compound, symmetry, system, theory, remark, result
SrAgTaS4(001) surface, P2_1/m, t_film = 7.7 Å, r²SCAN, -, ionization energy 5.82 eV
Sr2Zn4AlSn3, P-4m2, -, HSE, doubtful, N(E) within ~0.4 eV of EF 0.167 states/eV per atom
V2TaNb2C5, C2/m, -, r²SCAN, -, a 10.26 Å; lattice parameter b 3.086 Å; c lattice constant 7.570 Å; mass density 8.420 g/cm3; mean nearest-neighbor separation 2.109 Å; angle β between the conventional lattice vectors a and c 119.5 °
Cd2Zn3Te5, R3m, "neutral cadmium antisite on the tellurium site (Cd_{Te}) (site 3 of 5), 40-atom supercell, elemental reference states", HSE, doubtful: it includes the strain energy of another functional's geometry, defect formation enthalpy ΔHf 3.47 eV
FeIr3, Pm-3m, -, r²SCAN-L, -, N(E) within ~0.4 eV of EF 1.053 states/eV per atom; spin polarization near EF 24.44 %; largest single-site spin moment (m_max) 2.944 μ_B
YTe2, P4/nmm, "neutral Te vacancy (5-fold site), 24-atom cell", r²SCAN, -, average outward displacement of the defect's nearest neighbors 0.184 Å; maximum change in position of a host atom 0.197 Å
lead diselenide, I4/mcm, "chlorine replacing selenium (Cl_{Se}), substitution level 1/16", OFR2, doubtful: it includes the strain energy of another functional's geometry, substitution energy E_sub -0.36 eV
CaYAgS3, P21/m, "(010) surface, 7.8 Å film", HLE17, -, electron affinity χ 3.90 eV